tetragonal IrMo₂Rh (space group I4/mmm); GGA-PBEsol; intrinsic resistivity at 300 K 6.7 μΩ·cm
orthorhombic Au₂Ca (space group Imma); r2SCAN meta-GGA; intrinsic resistivity at 300 K 12.8 μΩ·cm